clean Cu(111) surface, reaction CCTBA → Co2(CO)5(C6H10)* + CO* (CCTBA = dicobalt hexacarbonyl tert-butylacetylene) at a full inhibitor layer of aniline (bound by aniline → C6H6N* + ½ H2; 5.4 per nm²), less one molecule per cell,, 1.48 nm² of surface per supercell | rev-vdW-DF2//r²SCAN+rVV10 (remark: not checked against measurements; a product has no bond to the surface, and might desorb; a surface atom is drawn up, over an unknown barrier) | reaction energy from the separated reactants to the adsorbed products: 1.17 eV
non-crystalline HfO₂ with 6.7 surface OH groups per square nanometer, reaction HfCl4 → HfCl3* + Cl* at a full inhibitor layer of CF3C2H4SH (bound by CF3C2H4SH + OH* → C3H4SF3* + H2O; 3.3 per nm²), 1.19 nm² of surface per supercell | ωB97M-V//r²SCAN+rVV10 (remark: not checked against measurements; one patch of a glass that a learned potential made) | reaction energy from the separated reactants to the adsorbed products: -0.78 eV
pristine TiN(100), reaction [C6H9]* + RuO4 → [C6H9]O2RuO2* at a full inhibitor layer of 1-hexyne (bound by BuCCH → C6H9* + ½ H2; 5.6 per nm²), surface cell area 1.78 nm², p = 10 Pa | transition-state theory on rev-vdW-DF2//r²SCAN+rVV10 (remark: not checked against measurements; from a constrained structure, not a true saddle; its electronic state is in doubt; other bonds change too; the rate leaves out the wait in a deeper state, so may be far too fast; the top may be a constrained point on the way into the layer; with estimated vibrations) | log10 of the reverse rate constant in s⁻¹ at 250 °C: -37.2 | log10 γ (γ = reaction probability per collision) at 250 °C: -1.6
amorphous SiO2 with 4.1 OH per nm², reaction CoCp(CO)2 → Co(C5H5)(CO)* + CO (CoCp(CO)2 = dicarbonyl(cyclopentadienyl)cobalt) at a full inhibitor layer of acetic acid (bound by AcOH + OH* → C2H3O2* + H2O; 3.4 per nm²), 1.45 nm² cell | optB88-vdW//r²SCAN+rVV10 (remark: not checked against measurements; from a constrained structure, not a true saddle; one patch of a glass that a learned potential made; the slab has a lower form) | E_TS − E(separated reactants): 1.53 eV | transition-state energy relative to the adsorbed state: 2.35 eV | ΔE‡ shift of the TS level by the inhibitor (inhibited − uninhibited, best site on each): 0.35 eV